Calculated properties

formula	symmetry	case	method	remark	result	experiment
RhZnSn	F-43m, No. 216	-	DFT-PBEsol	-	mean density of states in a window of roughly ±0.2 eV centred on EF 0.501 states/eV per atom; average electron speed at the Fermi level 8.372 10⁵ m/s; G_VRH 24.76 GPa; isotropic Young's modulus in the Voigt–Reuss–Hill (VRH) scheme 69.61 GPa; elastic stiffness coefficient c11 150.6 GPa; elastic stiffness coefficient c12 109.6 GPa	-
Pt2CuGa	P4/mmm, No. 123	-	DFT-HSE06	-	mean density of states in a window of roughly ±0.2 eV centred on EF 0.175 states/eV per atom; average electron speed at the Fermi level 7.433 10⁵ m/s	-
SrMgAgSn2	I-4m2, No. 119	+1.5% uniaxial strain parallel to [001]	r2SCAN+D3(BJ)+SOC	-	mean density of states in a window of roughly ±0.2 eV centred on EF 0.208 states/eV per atom; energy difference ΔE with respect to the unstrained lattice 1.573 meV per atom; applied uniaxial stress (σ > 0 for tension) 1.305 GPa	-
SrPt3Si2	P6/mmm, No. 191	-	DFT-HSE06	doubtful	mean density of states in a window of roughly ±0.2 eV centred on EF 0.497 states/eV per atom	-
CaLaAuCu	P3m1	on the lattice of CaLaIrCu	DFT-PBEsol	-	mean density of states in a window of roughly ±0.2 eV centred on EF 0.901 states/eV per atom; average electron speed at the Fermi level 2.672 10⁵ m/s; Drude plasma energy ħω_p averaged over directions 3.271 eV; Drude plasma frequency for light polarized in the basal plane 3.381 eV; unscreened plasma frequency along c 3.038 eV; ρ0λ averaged over transport directions 15.62 10⁻¹⁶ Ω m²	-
Cu2Au2Ag	C2/c, No. 15	-	HSE03	-	mean density of states in a window of roughly ±0.2 eV centred on EF 0.230 states/eV per atom	-
Ag2CuZn	P4mm, No. 99	-	DFT (LDA)	-	mean density of states in a window of roughly ±0.2 eV centred on EF 0.257 states/eV per atom; average electron speed at the Fermi level 11.86 10⁵ m/s	-
LiCaRuGa3	R3m	+0.75% biaxial strain in the (0001) plane	DFT (LDA)	-	mean density of states in a window of roughly ±0.2 eV centred on EF 0.634 states/eV per atom	-
LaCrSi2	Cmcm	-	DFT-HSE06	not the ground state	mean density of states in a window of roughly ±0.2 eV centred on EF 0.301 states/eV per atom; spin polarization around the Fermi energy -17.18 %; maximum spin magnetic moment on a single atom 3.323 μB	-
RuGe2Al6	P-62m	-	DFT-HSE06	-	mean density of states in a window of roughly ±0.2 eV centred on EF 0.216 states/eV per atom	-
TaVGa2	Amm2	+1.6% biaxial strain in the (001) plane, other dimensions held	DFT-r2SCAN	-	mean density of states in a window of roughly ±0.2 eV centred on EF 0.335 states/eV per atom; average electron speed at the Fermi level 3.423 10⁵ m/s	-
Co2N	Pnnm	+1.6% biaxial strain in the (001) plane	DFT (LDA)	-	mean density of states in a window of roughly ±0.2 eV centred on EF 0.857 states/eV per atom; energy difference ΔE with respect to the unstrained lattice 5.375 meV per atom; average in-plane normal stress (+ tensile, − compressive) 6.379 GPa	-
Rh2IrSb	I4/mmm, No. 139	-	DFT-HSE06	-	mean density of states in a window of roughly ±0.2 eV centred on EF 0.977 states/eV per atom; average electron speed at the Fermi level 3.243 10⁵ m/s	-
SrAuIn2Ge	I4mm	-0.5% uniaxial strain along [110]	DFT-HSE06	-	mean density of states in a window of roughly ±0.2 eV centred on EF 0.215 states/eV per atom; energy difference ΔE with respect to the unstrained lattice 0.157 meV per atom; applied uniaxial stress (σ > 0 for tension) -0.396 GPa	-
Zr3N2	R-3m, No. 166	-2.4% uniaxial strain parallel to [1-100]	rev-vdW-DF2	-	mean density of states in a window of roughly ±0.2 eV centred on EF 0.477 states/eV per atom	-
Ge2Sn4SiC	Amm2	-	r2SCAN+D3(BJ)-ATM	-	mean density of states in a window of roughly ±0.2 eV centred on EF 0.150 states/eV per atom	-
L10 VPt	-	ε_biax = -1% in the (001) plane	LAK	-	mean density of states in a window of roughly ±0.2 eV centred on EF 0.608 states/eV per atom; average electron speed at the Fermi level 5.035 10⁵ m/s; energy difference ΔE with respect to the unstrained lattice 4.874 meV per atom; average in-plane normal stress (+ tensile, − compressive) -5.086 GPa	-
NbNi2	Immm, No. 71	-	DFT (LDA)	-	mean density of states in a window of roughly ±0.2 eV centred on EF 0.723 states/eV per atom; average electron speed at the Fermi level 3.947 10⁵ m/s	-
LaMnFePb2	I-4m2, No. 119	-	optB86b-vdW	not the ground state	mean density of states in a window of roughly ±0.2 eV centred on EF 1.048 states/eV per atom; spin polarization around the Fermi energy -44.66 %; maximum spin magnetic moment on a single atom 3.551 μB	-
ZrZn2Ga	P4/mmm, No. 123	-	TPSS	-	mean density of states in a window of roughly ±0.2 eV centred on EF 0.316 states/eV per atom; average electron speed at the Fermi level 6.344 10⁵ m/s	-
HfZr2Al	I4/mmm, No. 139	-	r2SCAN+SOC	-	mean density of states in a window of roughly ±0.2 eV centred on EF 0.774 states/eV per atom; average electron speed at the Fermi level 3.399 10⁵ m/s	-
LaPt2Cu2	P4/mmm, No. 123	-	MS2	-	mean density of states in a window of roughly ±0.2 eV centred on EF 0.417 states/eV per atom	-
Na2TiCrS4	P2/m, No. 10	-	optB88-vdW	doubtful	mean density of states in a window of roughly ±0.2 eV centred on EF 0.450 states/eV per atom	-
Ru2NiAl3	P-3m1, No. 164	under biaxial strain of +4.5% in the (0001) plane, other dimensions fixed	DFT (LDA)	-	mean density of states in a window of roughly ±0.2 eV centred on EF 0.264 states/eV per atom	-
CrB-type calcium monosilicide	-	-	DFT-r2SCAN	-	mean density of states in a window of roughly ±0.2 eV centred on EF 0.383 states/eV per atom; average electron speed at the Fermi level 3.773 10⁵ m/s; Drude plasma energy ħω_p averaged over directions 2.685 eV; ρ0λ averaged over transport directions 32.09 10⁻¹⁶ Ω m²	-
TiNbAgAl5	P4/mmm, No. 123	with the lattice vectors of TiNbCuAl5	HISS	-	mean density of states in a window of roughly ±0.2 eV centred on EF 0.458 states/eV per atom	-
NiAs-type chromium(II) telluride	P6_3/mmc, No. 194	-	DFT-PBEsol	-	mean density of states in a window of roughly ±0.2 eV centred on EF 0.730 states/eV per atom; spin polarization around the Fermi energy 43.07 %; maximum spin magnetic moment on a single atom 3.295 μB	ordered moment = 2.45 μB (NiAs type, for Cr)
V2Nb2CN3	Pmm2, No. 25	-	optB88-vdW	-	mean density of states in a window of roughly ±0.2 eV centred on EF 0.512 states/eV per atom	-
YPt3B	P4mm, No. 99	-	r2SCAN+D3(BJ)-ATM	-	mean density of states in a window of roughly ±0.2 eV centred on EF 0.166 states/eV per atom	-
Ir3Ni	R-3m, No. 166	-	DFT-r2SCAN	-	mean density of states in a window of roughly ±0.2 eV centred on EF 1.040 states/eV per atom; average electron speed at the Fermi level 4.824 10⁵ m/s; spin polarization around the Fermi energy -22.01 %; maximum spin magnetic moment on a single atom 0.653 μB	-
CuPtF6	R-3, No. 148	-	MS1	-	mean density of states in a window of roughly ±0.2 eV centred on EF 0.615 states/eV per atom; spin polarization around the Fermi energy -100 %; maximum spin magnetic moment on a single atom 0.809 μB	-
TaGe2	P6222	-	EV93	-	mean density of states in a window of roughly ±0.2 eV centred on EF 0.368 states/eV per atom	-